crystal, space group, case, functional, result, measured
Ba4As3, I-43d, -, r²SCAN, bulk modulus 33 GPa, -
Bi2 Sc3 Te1, "Cmcm, orthorhombic", -, r2SCAN+rVV10, mean surface energy of the equilibrium shape 0.99 J/m²; flatness of the equilibrium shape 1.002; elongation of the equilibrium shape 1.07; sphericity of the equilibrium shape 0.95; formation energy of a 5 nm particle -0.839 eV per atom, -
Fe2Al, P-3m1, -, r²SCAN, density 6.26 g/cm³; cohesive energy 4.44 eV/atom; states at Fermi level 0.938 per eV per atom, -
Al2SbP, I-42d, -, DD-RSH-CAM with spin-orbit coupling, calculated excess of the least direct gap over the band gap by DD-RSH-CAM 0.00 eV, -
(116)-oriented Al1 In2 P3 surface, "I-4m2, tetragonal", -, r2SCAN+rVV10, surface energy 0.9 J/m2, -
Ag2 Mg1 S4 Si1, "I-42m, tetragonal", -, HSE, calculated band gap 2.6 eV, -
(113)-oriented In3 Sb3 Zr10 surface, "Fmm2, orthorhombic", -, r²SCAN, surface energy 1.6 J/m2, -
(103)-oriented La1 Rh1 S3 surface, "Pnma, orthorhombic", -, r²SCAN, surface energy 0.9 J/m2, -
Ge2 O6 Ti1, "P42/mnm, tetragonal", -, HSE, calculated least direct gap 3.27 eV; calculated band gap with spin-orbit coupling 3.27 eV, -
(111)-oriented Ag1 La1 Sb2 surface, "P4/nmm, tetragonal", -, r²SCAN, work function 3.9 eV, -
Lu3 S6 Sc1, "R3, rhombohedral", substitutional Mg impurity at the Lu site, "r2SCAN, against HSE06's band edges", "defect's donor level, below the conduction-band bottom 2.69 eV; defect's acceptor level, above the valence-band top 0.51 eV; defect's deepest level, from the nearer band edge 0.51 eV", -
rock-salt YSb, -, -, r2SCAN+rVV10, bulk modulus 66 GPa, bulk modulus = 66 GPa (NaCl type)